Simulation summary

We ran PBE+U on Ca2ZrVO6 (P-1, No. 2) and found that its enthalpy of formation is -3.32 eV atom⁻¹. When TiSiC2 (P3m1, No. 156) is calculated with PBEsol, the wavenumber of the lowest-lying optical phonon at the Brillouin zone centre (negative if imaginary) is 91.56 cm^-1, the relative permittivity εr (electronic contribution, averaged over directions) is 12.87 and the directionally averaged long-wavelength refractive index is 3.587. We ran PBEsol on ScSi2NbTe8 (Cm, No. 8) (-0.75% axial strain in the [010] direction) and found that its V/N is 26.7 Å^3/atom. When Mg4SnSiO8 (P3m1) (+0.5% uniaxial strain along [0001]) is calculated with HSE06@PBE, the calculated direct gap Eg,dir is 4.708 eV. When TaVW2S8 (Pmm2) is calculated with PBE+D3(BJ), the enthalpy of formation is -1.00 eV atom⁻¹. When NbW3Se8 (P-6m2) is calculated with LDA, the DOS near EF (about ±0.4 eV) is 0.223 states/eV per atom. When ZrMo3Fe3Ge6 (Cmm2, No. 35) (sheared by +2.4% between the [010] and [100] axes) is calculated with PBE (remark: not the ground state), the average nearest-neighbor distance ⟨dNN⟩ is 2.605 angstrom, the shortest Ge–X distance (X in the first shell) is 2.549 angstrom and the distance from germanium to the furthest atom in its first coordination sphere is 2.892 angstrom. When an isolated sheet of Sb2Se3 (ε = +4% along the shortest lattice translation, zero transverse strain) is calculated with PBEsol, the CBM effective mass is 0.11 mₑ. We ran r2SCAN on W2MoCrN4 (P-3m1, No. 164) (-1% axial strain in the [0001] direction) (remark: doubtful) and found that its mean transverse normal strain is 0.235 %. When CoAu2InSn (P3m1) is calculated with SevenNet-l3i5 (machine-learned potential), the enthalpy of formation is 0.14 eV atom⁻¹. When ZnIn2Te4 (I-4, No. 82) (biaxially strained by +0.8% in the (001) plane) is calculated with PET-MAD-S 1.6 (machine-learned potential), the strain energy Es is 0.569 meV atom⁻¹ and the average of the two in-plane principal stresses (tension taken as positive) is 0.329 GPa. When TaNbC2 (R-3m) (-1.5% uniaxial strain along [1-100]) is calculated with PBEsol, the mean transverse normal strain is 0.382 %.